DFT results

| Formula | Theory | Remark | Substitutional iridium energy relative to the most stable iridium state there [eV] | Energy of the Ir_Rh–V_Rh pair relative to the most stable Ir state there [eV] |
|---|---|---|---|---|
| Ir diffusion in bulk Rh | r²SCAN | this method missed its lab check | 0.00 | 1.78 |